Simulation summary

gaseous B2H6⁻, doublet, rearranged, anion of: diborane | ωB97X-D3(BJ) (remark: the ion is at best metastable) | per-atom B Hirshfeld charge -0.13 e | per-atom H Hirshfeld charge -0.12 e | Hirshfeld spin population on each B atom 0.39 | Hirshfeld spin population on each H atom 0.04